Computed values

With RPBE on r²SCAN geometries, we obtain for interstitial Si in amorphous Ta50N32O18 (inserted into the largest voids, then relaxed, average over sites) (remark: not checked against measurements; a learned potential made the glass; the glass settled further at some sites) a solution energy referenced to bulk Si of 0.73 eV.
With r²SCAN+rVV10//rev-vdW-DF2, we obtain for the cleavage of chain-like *C6 into *CCCC and *C2 on the (110) facet of Mo (chain-C6: a chain of bare carbon atoms) (remark: the same calculation in rev-vdW-DF2 missed its lab check) an activation energy (Ea) relative to the adsorbed reactant state of 0.68 eV.
With HSE06 on r²SCAN geometries, we obtain for an O atom (bonded to 2 In, 1 Ga and 1 Zn at 1.91 to 2.27 Å) in amorphous 2:1:3 indium-gallium-zinc oxide (pristine structure from quench run 2) (remark: such values missed their lab check; a learned potential made the glass) a ¹⁷O QCC (C_Q) of 2.65 MHz.
With HSE06 ΔSCF on r²SCAN+rVV10 geometries, we obtain for a C atom (in a molecule with no bond to the surface; bonded to O and W; one of 6 alike) of intact adsorbed W(CO)6 on a-SiO2 (4.1 OH/nm²) (surface concentration Γ = 0.69 nm⁻²) (remark: its lab check passed, but had no case like this; one small patch, and a learned potential made the glass; the surface is metastable, as it has a lower form) an EB(C 1s) (adsorbate-free surface E_vac = 0, calibrated to one experimental line) of 293.13 eV.